Calculated properties

With r2SCAN+rVV10, we obtain for C₁₆H₁₅BrN₂O (P1̄, no. 2) an O-site V_zz of -14.7 ×10²¹ V/m², an asymmetry parameter of the electric field gradient at O of 0.42, an abs(C_Q) for O of 9.07 MHz, a highest zero-field quadrupole resonance frequency of the O nuclei of 2.64 MHz, a Br-site V_zz of 73.2 ×10²¹ V/m² and an asymmetry parameter of the electric field gradient at Br of 0.10. Calculations on HfZrAs2 (P63mc) with DFT-r2SCAN yield a Hf-site V_zz of -8.11 ×10²¹ V/m², an asymmetry parameter of the electric field gradient at Hf of 0.00, an abs(C_Q) for Hf of 661 MHz, a highest zero-field quadrupole resonance frequency of the Hf nuclei of 142 MHz, a Zr-site V_zz of -3.18 ×10²¹ V/m² and an asymmetry parameter of the electric field gradient at Zr of 0.00. With DFT-r2SCAN, we obtain for Ba₂CaH₆ (P3̄m1, no. 164) a Ba-site V_zz of -13.0 ×10²¹ V/m², an asymmetry parameter of the electric field gradient at Ba of 0.00, an abs(C_Q) for Ba of 74.2 MHz, a highest zero-field quadrupole resonance frequency of the Ba nuclei of 37.1 MHz, a Ca-site V_zz of 2.84 ×10²¹ V/m² and an asymmetry parameter of the electric field gradient at Ca of 0.00. With DFT-r2SCAN, we obtain for ZrP₂O₇ (zirconium pyrophosphate) (P2₁/c, no. 14) a Zr-site V_zz of -1.46 ×10²¹ V/m², an asymmetry parameter of the electric field gradient at Zr of 0.72, an abs(C_Q) for Zr of 6.21 MHz and a highest zero-field quadrupole resonance frequency of the Zr nuclei of 1.72 MHz. With r2SCAN+rVV10, we obtain for CaMo₂O₅(SeO₃)₂ (P1̄, no. 2) a Ca-site V_zz of 2.13 ×10²¹ V/m², an asymmetry parameter of the electric field gradient at Ca of 0.94, an abs(C_Q) for Ca of 2.10 MHz and a highest zero-field quadrupole resonance frequency of the Ca nuclei of 0.406 MHz. Calculations on Y₂RhSi (Amm2, no. 38) with DFT-r2SCAN yield a Rh-site V_zz of 7.40 ×10²¹ V/m², an asymmetry parameter of the electric field gradient at Rh of 0.08, a Si-site V_zz of -1.31 ×10²¹ V/m² and an asymmetry parameter of the electric field gradient at Si of 0.16. Calculations on C₈H₁₂Cl₆N₄O₂Re (P2₁/c, no. 14) with r2SCAN+rVV10 yield a Re-site V_zz of 4.54 ×10²¹ V/m², an asymmetry parameter of the electric field gradient at Re of 0.88, an abs(C_Q) for Re of 213 MHz, a highest zero-field quadrupole resonance frequency of the Re nuclei of 57.4 MHz, an O-site V_zz of -14.6 ×10²¹ V/m² and an asymmetry parameter of the electric field gradient at O of 0.73. Calculations on LaSnOS2 (P4/nmm) with DFT-r2SCAN yield a La-site V_zz of 7.31 ×10²¹ V/m², an asymmetry parameter of the electric field gradient at La of 0.00, an abs(C_Q) for La of 36.4 MHz, a highest zero-field quadrupole resonance frequency of the La nuclei of 7.81 MHz, a Sn-site V_zz of -19.8 ×10²¹ V/m² and an asymmetry parameter of the electric field gradient at Sn of 0.00. With DFT-r2SCAN, we obtain for ordered Hf₀.₇₅Zr₀.₁₂₅Ti₀.₁₂₅ (Amm2, no. 38) a Zr-site V_zz of 4.32 ×10²¹ V/m², an asymmetry parameter of the electric field gradient at Zr of 0.11, an abs(C_Q) for Zr of 18.4 MHz, a highest zero-field quadrupole resonance frequency of the Zr nuclei of 5.50 MHz, a Ti-site V_zz of 1.61 ×10²¹ V/m² and an asymmetry parameter of the electric field gradient at Ti of 0.07. Calculations on NbRhZn (Imm2, no. 44) with DFT-r2SCAN yield a Zn-site V_zz of 2.63 ×10²¹ V/m², an asymmetry parameter of the electric field gradient at Zn of 0.75, an abs(C_Q) for Zn of 7.75 MHz and a highest zero-field quadrupole resonance frequency of the Zn nuclei of 2.14 MHz. With DFT-r2SCAN, we obtain for Ba₂RhGa₃ (P6₃/mmc, no. 194) a Ga-site V_zz of -8.15 ×10²¹ V/m², an asymmetry parameter of the electric field gradient at Ga of 0.60, an abs(C_Q) for Ga of 33.7 MHz and a highest zero-field quadrupole resonance frequency of the Ga nuclei of 17.8 MHz. With DFT-r2SCAN, we obtain for Ti₆AgSn (P6̄m2, no. 187) an Ag-site V_zz of 3.16 ×10²¹ V/m², an asymmetry parameter of the electric field gradient at Ag of 0.41, a Sn-site V_zz of 1.25 ×10²¹ V/m² and an asymmetry parameter of the electric field gradient at Sn of 0.99.